monoclinic GaBr₃ (P2₁/c)
functional: revPBE+D3
theoretical band gap: 3.14 eV

klockmannite CuSe (P6₃/mmc)
functional: MS2
lattice constant a: 3.971 Å
lattice constant c: 17.227 Å
experiment: a = 3.94, c = 17.25 Å (covellite type (B18))